Calculated properties

- Cs2GeCl4 (Fmm2): r²SCAN+rVV10 density 3.36 g/cm³, energy above competing phases 15 meV/atom, cohesive energy 3.35 eV/atom
- CaBAsO5 (P31): DFT (r2SCAN) volume 11 Å³ per atom
- LiAu2Ga (Fm-3m): DFT (r2SCAN) width of the hyperbolic range of photon energy 0.00 eV, chroma C* 13, lightness L* 83, redness a* 13, yellowness b* 0.00, least plasma energy over polarisations 8.43 eV
- LiTlO2 (R-3m): DFT (r2SCAN) density 8.49 g/cm³, energy above competing phases 38 meV/atom, cohesive energy 3.57 eV/atom
- Cu7Sb (P-6m2), pair: Cu Sb: a learned potential, in random cells that it relaxed and DFT didn't ordering energy by a learned potential 37 meV per atom
- Tl2InCrI6 (R-3): DFT (r2SCAN) density 5.44 g/cm³, energy above competing phases 48 meV/atom, cohesive energy 2.39 eV/atom
- Sc(N3)Cl2 (P-1): r²SCAN+rVV10 (remark: without LO-TO splitting) top optical phonon 2224 cm⁻¹
- CuBr2 (cupric bromide) (C2/m): r²SCAN+rVV10 field gradient Vzz at Br -25.75 10²¹ V/m², asymmetry η of the gradient at Br 0.20, quadrupole resonance frequency of ⁷⁹Br 96.8 MHz, quadrupole coupling of ⁷⁹Br 192.2 MHz